{"compound": "rutile-type zirconia", "space_group": "P4₂/mnm, no. 136", "method": "MACE-MPA-0 (machine-learned potential)", "energy difference ΔE with respect to the fluorite structure [meV atom⁻¹]": -27.92}
{"compound": "FeAg", "space_group": "P4/mmm", "method": "EAM (force field)", "Hill-averaged shear modulus GH [GPa]": 48.93, "E_Hill [GPa]": 130.8, "stiffness matrix element C11 [GPa]": 212.2, "stiffness matrix element C12 [GPa]": 77.62, "stiffness matrix element C13 [GPa]": 114.0, "stiffness matrix element C33 [GPa]": 170.8}
{"compound": "Hf₃S₃Te₂Se", "space_group": "P31m, no. 157", "system": "+2% uniaxial strain along [11-20]", "method": "PBE+D3(BJ)", "cell volume per atom [Å³ per atom]": 24.9}
{"compound": "Ba3Y2O6", "space_group": "I4/mmm", "method": "rSCAN", "remark": "doubtful: it includes the strain energy of another functional's geometry", "formation energy [eV per atom]": -3.25}
{"compound": "Pb2ScNbO6", "space_group": "P4/mmm", "method": "PBE", "formation energy [eV per atom]": -2.41}
{"compound": "Fe₄Mn₃SnO₁₂", "space_group": "C2/m, no. 12", "method": "PBE+U", "formation energy [eV per atom]": -1.73}
{"compound": "TiGeSi", "space_group": "Fdd2", "system": "at 1.5 GPa", "method": "PBE", "cell volume per atom [Å³ per atom]": 15.0}
{"compound": "Ba₂Zr₂Hf₃O₁₂", "space_group": "R3̄, no. 148", "method": "PBEsol", "formation energy [eV per atom]": -3.45}